First-principles data

When orthorhombic GaMgTiZn (Pmmm, No. 47) is calculated with AM05, the calculated energy band gap is 0.00 eV.